Calculated properties

bct indium, dilute K dopant; r²SCAN; enthalpy of solution of K substituting for In: -0.35 eV; ΔH_sol(K on In site) at saturation: 0.98 eV; change in supercell volume on replacing one indium atom with potassium: 14.4 Å³